Calculated properties

Formula & Case & Functional & Remark & Result \\
\hline
AlN(0001) with 75% NH$_{2}$ and 25% NH$_{3}$ on the top-layer Al sites & surface N atom (bonded to 2 H and N; accepting 2 H bonds from N; 1.1 Å above the adsorbate-free surface's top heavy atom) beside reacted XeF2 (split into Xe (with no bond to the surface), F (with no bond to the surface) and F (on Al)), coverage 1.00 per nm² & r2SCAN+rVV10 & the slab has an unscreened polarization field; other products may be lower & minimum bond distance r$_{min}$(N–H) 1.01 Å; longest N–H bond length 1.02 Å; length of the N–N bond 1.44 Å; shortest accepted hydrogen-bond distance r(H···A) with N as donor 1.88 Å \\
β-Si$_{3}$N$_{4}$(0001) slab terminated by 6.0 NH$_{2}$ and 6.0 NH per square nanometer of surface & surface N atom (bonded to 2 H and Si, and to Zr of the adsorbate; donating an H bond to N; level with the adsorbate-free surface's top heavy atom) beside intact adsorbed ZrCl4, coverage 0.67 per nm² & r2SCAN+rVV10 & - & minimum bond distance r$_{min}$(N–H) 1.02 Å; longest N–H bond length 1.03 Å; bonded N–Si distance 1.80 Å; d(N–Zr_ads) 2.38 Å; H-bond distance between its own H and the accepting N atom 1.96 Å \\